Simulation summary

Compound; Space group; System; Functional; ¹⁷O A-tensor eigenvalue of smallest magnitude [MHz]; Intermediate-magnitude principal value of the ¹⁷O hyperfine tensor [MHz]; ¹⁷O HFC principal value Aii (greatest in magnitude) [MHz]; Core-polarization contribution to the ¹⁷O isotropic hyperfine coupling constant [MHz]
monoclinic HfO2; P2_1/c; N at the O position (NO), charge +2, spin 1/2, on the O site with 3 Hf at a mean 2.08 Å, about C1 symmetry, nucleus: O with 1 N at 1.39 Å and 3 Hf at 2.26 to 2.28 Å, 1.39 Å from the atom with the most spin; HSE06 hybrid DFT; 6.71; 10.4; -55.7; 15.4
α-quartz SiO2; P3221; interstitial Ir, charge +1, spin 1, about C2 symmetry, nucleus: O with 2 Si at 1.63 Å, 2.67 Å from the atom with the most spin, mean of 2 alike; HSE06 hybrid DFT; -14.6; -14.8; -28.1; 3.19